Au1 Cl2 I1 K1 Rb3 (Pm, #6) / DFT (LDA) (remark: doubtful: it includes the strain energy of another functional's geometry) / enthalpy of formation: -1.46 eV per atom
N4 Nb3 Ta1 (Cmm2, #35) / r2SCAN+D3(BJ) / density of states N(E) averaged over approximately EF ± 0.2 eV: 0.062 states/eV per atom